Computed values

fcc Rh(001)/O/fcc Rh(001) junction with 15.6 O atoms per nm², listed from the bottom up, close-packed rows parallel by LAK + Landauer transport (remark: the same calculation in r2SCAN missed its lab check on sharp joins of pure metals; an idealized interface) -> resistance-area product 0.744 fΩ m², electron reflection coefficient R (mean) 64.2 %, Landauer G/A 0.8625 ×10¹⁵ S/m²
electron-induced dipolar dissociation of gaseous SiF2Cl into F⁻ and SiFCl⁺ by CCSD(T)//ωB97X-D3(BJ) (remark: not checked against measurements) -> thermodynamic energy threshold E_thr at 0 K 11.36 eV
gaseous Sb(NMe2), name: (dimethylamido)antimony by PBE0-D3(BJ)//ωB97X-D3(BJ) (remark: the singlet is spin-contaminated, so the true gap may differ much; a ground state's spin is unsure) -> singlet energy relative to the triplet (without ZPE) 0.12 eV
scandium-doped HfO2 in the polar Pca2_1 phase, Sc on 6.25% of cation sites with compensating V_O on 1.56% of O sites, stress-free, one quasi-random Hf30Sc2O63 cell, single domain, axis 1 the long one and 3 along the polarization as counted from fluorite by HSE06 (remark: not checked against measurements) -> elastic constant C11 368 GPa, elastic constant C22 409 GPa, elastic constant C33 411 GPa, elastic constant C23 132 GPa, elastic constant C13 106 GPa, elastic constant C12 141 GPa
gaseous BCl(OMe), name: chloro(methoxo)boron by r2SCAN-D4//ωB97X-D3(BJ) (remark: not checked against measurements) -> vertical ionization energy 8.46 eV, adiabatic ionization energy (AIE) 6.74 eV, vertical EA 0.21 eV, adiabatic electron affinity 0.69 eV, vertical detachment energy (VDE) of the anion 1.33 eV
tetragonal niobium trialuminide (space group I4/mmm, no. 139), N interstitial, D022 structure by PBEsol + defect scattering theory (remark: not checked against measurements; only the initial slope, as a whole at.% may add far less) -> direction-averaged residual resistivity per atomic percent in the dilute limit 93.9 μΩ cm per at.%
cubic tantalum(IV) carbide (space group Fm-3m, no. 225), Ru-on-C substitution by PBEsol on r2SCAN geometries (remark: not checked against measurements) -> heat of solution of ruthenium (references: bulk Ru, diamond-phase carbon) 5.57 eV
F on O's site in amorphous InGaZnO4 (cooled at 3 K/ps), at an O site originally bonded to Ga at 1.87 Å, Zn at 2.06 Å, In at 2.12 Å, Fermi level at the conduction band minimum, against ½F2 and ½O2 by HISS (remark: a learned potential made the glass; not checked against measurements; one site in one model) -> energy of formation for charge state -1 0.19 eV